DFT results

At the r2SCANh level, cubic calcium magnesium selenide Ca3MgSe4 in Pm-3m, no. 221 shows a total magnetic moment per atom of 0.0 μ_B/atom.
At the r2SCAN+U level, rhombohedral lithium cobalt chromium oxide Li2CoCrO4 in R-3m, no. 166 shows a crystallographic density Dx of 4.71 g/cc and a ΔE vs. competing phases of 6 meV/atom.